{"formula": "orthorhombic AsInSi", "sg": "Imm2, #44", "xc": "AFQMC on cohesion (with the RPA's size correction)", "AFQMC cohesive energy [eV per atom]": 3.57, "relative correlation contribution to the cohesive energy [%]": 47.1}
{"formula": "RbNaS", "sg": "P4/nmm", "xc": "AFQMC on cohesion (with the RPA's size correction)", "AFQMC cohesive energy [eV per atom]": 2.92, "relative correlation contribution to the cohesive energy [%]": 35}
{"formula": "hexagonal potassium zinc arsenide KZnAs", "sg": "P6_3/mmc, #194", "xc": "AFQMC on cohesion (with the RPA's size correction)", "AFQMC cohesive energy [eV per atom]": 2.28, "relative correlation contribution to the cohesive energy [%]": 51.3}
{"formula": "trigonal calcium tin chloride Ca2SnCl6", "sg": "P-31m, #162", "xc": "AFQMC on cohesion (with the RPA's size correction)", "AFQMC cohesive energy [eV per atom]": 3.90, "relative correlation contribution to the cohesive energy [%]": 27.2}
{"formula": "delafossite YCuO2", "sg": "R-3m", "xc": "AFQMC on cohesion (with the RPA's size correction)", "AFQMC cohesive energy [eV per atom]": 6.024, "relative correlation contribution to the cohesive energy [%]": 34}
{"formula": "cubic potassium aluminate", "xc": "AFQMC on cohesion (with the RPA's size correction)", "AFQMC cohesive energy [eV per atom]": 5.26, "relative correlation contribution to the cohesive energy [%]": 30.7}
{"formula": "stannite Cu2SiTe4Zn", "sg": "I-42m, #121", "xc": "AFQMC on cohesion (with the RPA's size correction)", "AFQMC cohesive energy [eV per atom]": 3.111, "relative correlation contribution to the cohesive energy [%]": 54}
{"formula": "KSbO3", "sg": "R-3", "xc": "AFQMC on cohesion (with the RPA's size correction)", "AFQMC cohesive energy [eV per atom]": 4.141, "relative correlation contribution to the cohesive energy [%]": 51}
{"formula": "trigonal strontium copper sulfide SrCu2S2", "sg": "P-3m1, #164", "xc": "AFQMC on cohesion (with the RPA's size correction)", "AFQMC cohesive energy [eV per atom]": 4.05, "relative correlation contribution to the cohesive energy [%]": 42}
{"formula": "rock-salt strontia", "sg": "Fm-3m, #225", "xc": "AFQMC on cohesion (with the RPA's size correction)", "AFQMC cohesive energy [eV per atom]": 5.21, "relative correlation contribution to the cohesive energy [%]": 36.2, "expt.": "cohesive energy 239.8 kcal/mol (rock salt)"}
{"formula": "trigonal barium zincate", "sg": "P3_121, #152", "xc": "AFQMC on cohesion (with the RPA's size correction)", "AFQMC cohesive energy [eV per atom]": 4.466, "relative correlation contribution to the cohesive energy [%]": 40}
{"formula": "tetragonal barium ditelluride", "sg": "I4/mcm, #140", "xc": "AFQMC on cohesion (with the RPA's size correction)", "AFQMC cohesive energy [eV per atom]": 3.621, "relative correlation contribution to the cohesive energy [%]": 40}
{"formula": "tetragonal Al2GeMgN4", "sg": "I-42m, #121", "xc": "AFQMC on cohesion (with the RPA's size correction)", "AFQMC cohesive energy [eV per atom]": 5.17, "relative correlation contribution to the cohesive energy [%]": 39}
{"formula": "chalcopyrite magnesium germanium arsenide", "xc": "AFQMC on cohesion (with the RPA's size correction)", "AFQMC cohesive energy [eV per atom]": 3.22, "relative correlation contribution to the cohesive energy [%]": 50}
{"formula": "cubic Ba2IKO6", "sg": "Fm-3m, #225", "xc": "AFQMC on cohesion (with the RPA's size correction)", "AFQMC cohesive energy [eV per atom]": 4.23, "relative correlation contribution to the cohesive energy [%]": 51}
{"formula": "orthorhombic barium plumbate", "xc": "AFQMC on cohesion (with the RPA's size correction)", "AFQMC cohesive energy [eV per atom]": 4.70, "relative correlation contribution to the cohesive energy [%]": 49.1}